DFT results

HSE06 on r2SCAN geometries run on low-density amorphous InGaZnO4 (4.75 g/cm³), O atom (bonded to 2 Ga and 1 Zn; 3.22 Å from the defect) at interstitial H (charge +1; as a hydroxyl; nearest metals In at 2.6 Å, In at 2.6 Å, Zn at 3.7 Å, Zn at 3.7 Å and Zn at 3.8 Å) (remark: such values missed their lab check; a learned potential made the glass) finished: quadrupole coupling C_Q of ¹⁷O = -4.94 MHz